- tetragonal BaMnIrAs2 in No. 119, (100) facet, 3.9 Å slab: r²SCAN (remark: not the ground state) magnetic moment 0.89 μ_B/atom
- tetragonal In2GaTe3 in No. 139: r²SCAN ΔH_f -0.32 eV per atom
- tetragonal HfTaNbC3 in No. 99, tungsten on the tantalum site (W_Ta) (site 2 of 2), on 1 of 8 sublattice sites: HISS electronic density of states near the Fermi level (within about 0.4 eV) 0.224 states/eV per atom
- Mg2CdTe3 in Cc, (010) surface, 6.8 Å film: r²SCAN electron affinity χ 3.35 eV
- Cu3Sn in P63/mmc, Ni substituting for Sn, 1 in 6: rMS-RPBEl (remark: doubtful: it includes the strain energy of another functional's geometry) substitution energy 0.72 eV
- tetragonal Hg3STe2 in No. 119, arsenic on the sulfur site (As_S), on 1 of 5 sublattice sites: BLYP (remark: doubtful) total magnetic moment per cell 0.489 Bohr magnetons, maximum spin magnetic moment on a single atom 0.138 Bohr magnetons
- rhombohedral La3SeO3 in No. 148, neutral oxygen vacancy defect (Vac_O), simulation box of 28 atoms: HSE06 calculated largest energy gap near the Fermi level 2.326 eV, calculated ε(lowest unoccupied) − ε(highest occupied) 0.532 eV
- tetragonal Pd4SiP in No. 141, (110) facet, 8.0 Å slab: r²SCAN mean nearest-neighbour (NN) spacing 2.411 Å, film thickness t from the outermost nuclear positions 6.103 Å, minimum nearest-neighbour distance 2.352 Å